r2SCAN run on Ni2TaAl (Fm-3m), (111) surface, no spin finished: surface energy = 2.31 J/m²
r2SCAN run on orthorhombic RhPdSn (#62), (013) slab finished: surface energy = 1.36 J/m²
r2SCAN run on monoclinic ScNb3O9 (#11), (11-1) slab finished: surface energy = 0.68 J/m²
r2SCAN run on rhombohedral Cu3Mg2AsO6 (#167), (11-20) slab finished: surface energy = 1.00 J/m²